Computed values

compound  space group  system  method  electron affinity χ [eV]
ordered Ge0.25Si0.75(11-20) surface  P3m1  hydrogen-terminated film, 5.8 Å thick  HSE06@PBE  2.71